First-principles data

the gas-phase reaction Ru(C2H5)Cp(CO)2 + B(OH)(OSiH3)2 → Ru(OB(OSiH3)2)Cp(CO)2 + C2H6, second reactant: a molecular model of boron's hydroxyl; surface modeled: silica by transition-state theory with Eckart tunneling on r2SCAN-D4//ωB97X-D3(BJ) (remark: not checked against measurements) -> log10 of the rate constant in cm³ molecule⁻¹ s⁻¹ (100 °C, high-pressure limit) -36.6, log10 of the rate constant in cm³ molecule⁻¹ s⁻¹ (200 °C, high-pressure limit) -32.3, log10 of the rate constant in cm³ molecule⁻¹ s⁻¹ (300 °C, high-pressure limit) -29.4, log10 of the rate constant in cm³ molecule⁻¹ s⁻¹ (400 °C, high-pressure limit) -27.4
BCl3 + AlI3 → BCl2I + AlClI2 (gas-phase ligand exchange) by transition-state theory with Eckart tunneling on PBE0-D3(BJ)//ωB97X-D3(BJ) (remark: not checked against measurements; overstated, as the saddle lies below the reactants) -> log10 of the rate constant in cm³ molecule⁻¹ s⁻¹ (100 °C, high-pressure limit) -13.5, log10 of the rate constant in cm³ molecule⁻¹ s⁻¹ (200 °C, high-pressure limit) -13.7, log10 of the rate constant in cm³ molecule⁻¹ s⁻¹ (300 °C, high-pressure limit) -13.9, log10 of the rate constant in cm³ molecule⁻¹ s⁻¹ (400 °C, high-pressure limit) -14.0
gas-phase reaction WCl5 + Si(OH)(NH2)3 → W(OSi(NH2)3)Cl4 + HCl, second reactant: a molecular model of a silanol on nitride; surface modeled: silicon nitride by transition-state theory with Eckart tunneling on r2SCAN-D4//ωB97X-D3(BJ) (remark: not checked against measurements; overstated, as the saddle lies below the reactants; strong spin-orbit coupling is left out) -> log10 of the rate constant in cm³ molecule⁻¹ s⁻¹ (100 °C, high-pressure limit) -10.9, log10 of the rate constant in cm³ molecule⁻¹ s⁻¹ (200 °C, high-pressure limit) -11.8, log10 of the rate constant in cm³ molecule⁻¹ s⁻¹ (300 °C, high-pressure limit) -12.4, log10 of the rate constant in cm³ molecule⁻¹ s⁻¹ (400 °C, high-pressure limit) -12.8
the gas-phase reaction Hf(CH3O)3Cp + SiH3NHSiH3 → Hf(N(SiH3)2)(CH3O)3 + CpH, second reactant: a molecular model of an imide bridge; surface modeled: silicon nitride by transition-state theory with Eckart tunneling on PBE0-D3(BJ)//ωB97X-D3(BJ) (remark: not checked against measurements) -> log10 of the rate constant in cm³ molecule⁻¹ s⁻¹ (100 °C, high-pressure limit) -28.8, log10 of the rate constant in cm³ molecule⁻¹ s⁻¹ (200 °C, high-pressure limit) -26.2, log10 of the rate constant in cm³ molecule⁻¹ s⁻¹ (300 °C, high-pressure limit) -24.5, log10 of the rate constant in cm³ molecule⁻¹ s⁻¹ (400 °C, high-pressure limit) -23.3
the gas-phase reaction RuO4 + Si(CH3)(OSiH3)3 → RuO3(OSi(OSiH3)3)(CH3), second reactant: a molecular model of a methyl; surface modeled: a low-k organosilicate by transition-state theory with Eckart tunneling on PBE0-D3(BJ)//ωB97X-D3(BJ) (remark: not checked against measurements; spin-contaminated) -> log10 of the rate constant in cm³ molecule⁻¹ s⁻¹ (100 °C, high-pressure limit) -47.5, log10 of the rate constant in cm³ molecule⁻¹ s⁻¹ (200 °C, high-pressure limit) -40.6, log10 of the rate constant in cm³ molecule⁻¹ s⁻¹ (300 °C, high-pressure limit) -36.1, log10 of the rate constant in cm³ molecule⁻¹ s⁻¹ (400 °C, high-pressure limit) -32.8
gas-phase ligand exchange Ni(EtCp)2 + AlH3 → NiH(EtCp) + AlH2(EtCp) by transition-state theory with Eckart tunneling on PBE0-D3(BJ)//ωB97X-D3(BJ) (remark: not checked against measurements; in ωB97M-V at 300 °C it's limited by the products' separation, so only an upper bound; overstated, as the saddle lies below the reactants) -> log10 of the rate constant in cm³ molecule⁻¹ s⁻¹ (100 °C, high-pressure limit) -17.0, log10 of the rate constant in cm³ molecule⁻¹ s⁻¹ (200 °C, high-pressure limit) -14.8, log10 of the rate constant in cm³ molecule⁻¹ s⁻¹ (300 °C, high-pressure limit) -13.4, log10 of the rate constant in cm³ molecule⁻¹ s⁻¹ (400 °C, high-pressure limit) -13.1
addition channel of the gas-phase RuO4 + SiH4 reaction leading to RuO2(SiH3O)(OH) by transition-state theory with Eckart tunneling on CCSD(T)//ωB97X-D3(BJ) (remark: not checked against measurements; may be far slower at low pressure; its basis overbinds saddles with such heavy atoms, so the barrier is probably too low) -> log10 of the rate constant in cm³ molecule⁻¹ s⁻¹ (100 °C, high-pressure limit) -17.3, log10 of the rate constant in cm³ molecule⁻¹ s⁻¹ (200 °C, high-pressure limit) -16.2, log10 of the rate constant in cm³ molecule⁻¹ s⁻¹ (300 °C, high-pressure limit) -15.5, log10 of the rate constant in cm³ molecule⁻¹ s⁻¹ (400 °C, high-pressure limit) -14.9
the gas-phase oxidative addition RhH(CO)3 + SiH2Cl2 → RhH(SiH2Cl)Cl(CO)3 by transition-state theory with Eckart tunneling on r2SCAN-D4//ωB97X-D3(BJ) (remark: the same calculation in ωB97M-V missed its lab check on rates; may be far slower at low pressure) -> log10 of the rate constant in cm³ molecule⁻¹ s⁻¹ (100 °C, high-pressure limit) -22.7, log10 of the rate constant in cm³ molecule⁻¹ s⁻¹ (200 °C, high-pressure limit) -21.2, log10 of the rate constant in cm³ molecule⁻¹ s⁻¹ (300 °C, high-pressure limit) -20.1, log10 of the rate constant in cm³ molecule⁻¹ s⁻¹ (400 °C, high-pressure limit) -19.4